Ta<sub>3</sub>TeI<sub>6</sub>Br in Cm by HSE06+D3 => magnetic moment per atom 0.0 μB/atom
AgLa2N in Cmcm by r²SCANh => magnetic moment per atom 0.0 μB/atom
Zr<sub>4</sub>In<sub>3</sub>C<sub>6</sub> in P6<sub>3</sub>/mmc by r²SCAN => magnetic moment per atom 0.0 μB/atom
SrCu<sub>2</sub>Al<sub>3</sub> in Cmcm by r²SCAN+rVV10 => magnetic moment per atom 0.0 μB/atom
ordered ZnSe<sub>0.75</sub>S<sub>0.25</sub> in I-42m by r²SCAN => magnetic moment per atom 0.0 μB/atom
LaPdCu in P-6m2 by r²SCAN => magnetic moment per atom 0.0 μB/atom
CeRhCd in Cmcm by r²SCAN (remark: the magnetic order is undecided) => magnetic moment per atom 0.0 μB/atom
Ba<sub>4</sub>Nb<sub>2</sub>WO<sub>12</sub> in R3m by r²SCAN => magnetic moment per atom 0.0 μB/atom
Y<sub>2</sub>O<sub>2</sub>Se in P-3m1 by r²SCAN => magnetic moment per atom 0.0 μB/atom
Ag<sub>2</sub>Se in P2<sub>1</sub>2<sub>1</sub>2<sub>1</sub> by r²SCAN+rVV10 => magnetic moment per atom 0.0 μB/atom
Cs<sub>3</sub>Pd<sub>2</sub>Hg<sub>7</sub> in I4/mmm by r²SCAN+rVV10 => magnetic moment per atom 0.0 μB/atom
Zn4BeS5 in I-4m2 by r²SCAN => magnetic moment per atom 0.0 μB/atom